DFT results

crystal; system; theory; remark; Hf 4f7/2 core ionization energy (relative to the vacuum level of the surface with no adsorbate, calibrated using one experimental peak) [eV]
hydroxylated monoclinic HfO2(-111), with 2.3 terminal OH and 2.3 bridging OH per nm²; "surface Hf atom (bonded to 6 O, and to O of the adsorbate; 1.6 Å below the adsorbate-free surface's top heavy atom; one of 2 alike) beside the adsorbed product of the step O-H* + Si(OEt)4 → O-Si(OEt)3* + EtOH, coverage 0.76 per nm²"; HSE06 ΔSCF on r²SCAN+rVV10 geometries; "its lab check passed, but had no case like this; its calibration, in a metal, may not carry over; the product may have lower forms; less sure for a transition metal in a compound"; 21.51